Within transition-state theory on HSE06//r²SCAN+rVV10 with r²SCAN+rVV10's prefactor, a single C atom adsorbed on clean GaN(10-10) (remark: the same calculation in r2SCAN+rVV10 missed its lab check on barriers; the adatom is metastable, as it's lower once it enters or rearranges the surface; the prefactor is assumed, and may be tenfold off) is found to have a jump rate per path along the easiest diffusion direction at 25 °C of 1.2e-37 s⁻¹, a jump rate per path along the easiest diffusion direction at 100 °C of 1.1e-27 s⁻¹, a jump rate per path along the easiest diffusion direction at 250 °C of 2.9e-16 s⁻¹ and a jump rate per path along the easiest diffusion direction at 400 °C of 6.1e-10 s⁻¹.

H⁻ formation from gas-phase HfH by electron attachment with loss of atomic Hf was studied in r²SCAN-D4//ωB97X-D3(BJ) (remark: not checked against measurements; an atom's spin-orbit lowering may be too small), where its thermochemical reaction threshold ΔE(0 K) equals 2.13 eV.